Formula; Symmetry; Case; Functional; Density ρ [g cm⁻³]; Average nearest-neighbor distance [Å]; Shortest O–neighbor distance in the first coordination shell [Å]; Maximum first-shell O–neighbour separation r_max [Å]; out-of-plane strain ε⊥ for the (001) orientation [%]
AuNa3O; Pm-3m, cubic; under biaxial strain of +1% in the (001) plane; DFT (r2SCAN); 4.945; 2.462; 2.258; 2.290; -0.413